DFT results

6R-CaGe2 (R-3m), neutral Ca vacancy, 24-atom cell, Ca-rich
functional: PBE+D3
remark: doubtful: it includes the strain energy of another functional's geometry
defect formation energy: 2.63 eV

Y3Sc2InP6 (P3m1), neutral P-on-Y antisite (site 3 of 3), 48-atom cell, from the pure elements
functional: r2SCAN
defect formation energy: 5.26 eV

BiSbTe3 (C2/m), neutral tellurium vacancy (VTe) (next to 6 Sb), 30-atom cell, chemical potentials of the pure elements
functional: LDA
defect formation energy: 2.00 eV

LiCuIn2Se4 (I-4), neutral Se vacancy, 32-atom cell, from the pure elements
functional: r²SCAN+D3(BJ)-ATM
remark: doubtful: it includes the strain energy of another functional's geometry
defect formation energy: 2.49 eV

Al2TeSe (R3m), neutral tellurium-on-selenium antisite (TeSe), 28-atom cell, chemical potentials of the pure elements
functional: RPBE+D3
remark: doubtful: it includes the strain energy of another functional's geometry
defect formation energy: 0.66 eV

Ni4Pd2PtFe (P4mm), neutral iron-on-nickel antisite (FeNi) (next to 4 Ni, 4 Pd and 4 Pt), 32-atom cell, chemical potentials of the pure elements
functional: PBEsol
defect formation energy: -0.26 eV

AlB2-type MnB2 (P6/mmm), neutral boron self-interstitial (B_i), B-rich limit, 24-atom supercell
functional: revTPSS
remark: doubtful: it includes the strain energy of another functional's geometry
defect formation energy: 4.09 eV

Be3CdS2Te2 (R3m), neutral Cd vacancy, 32-atom cell, from the pure elements
functional: WC
remark: doubtful: it includes the strain energy of another functional's geometry
defect formation energy: 2.64 eV

In2Sc3N5 (R-3m), neutral nitrogen vacancy (VN) (next to 6 In), 30-atom cell, chemical potentials of the pure elements
functional: PBEsol
defect formation energy: 1.51 eV

Ga2BP3 (Cc), neutral B interstitial, 36-atom cell, from the pure elements
functional: r2SCAN
remark: doubtful: it includes the strain energy of another functional's geometry
defect formation energy: 3.67 eV

rock-salt ZrC, neutral zirconium vacancy (VZr), C-rich limit, 32-atom supercell
functional: optB86b-vdW
remark: doubtful: it includes the strain energy of another functional's geometry
defect formation energy: 7.26 eV

ZnMgO2 (R-3m), neutral magnesium-on-zinc antisite (MgZn), 28-atom cell, chemical potentials of the pure elements
functional: PBE+D3(BJ)
remark: doubtful: it includes the strain energy of another functional's geometry
defect formation energy: -3.01 eV